Computed values

| Compound | Space group | System | Method | ⟨dNN⟩ [Å] | First-shell ⟨d⟩ at the Cl site [Å] |
|---|---|---|---|---|---|
| Cs3Li2Cl5 | Imm2 | on the lattice of Cs3Li2Br5 | r²SCAN | 2.926 | 3.486 |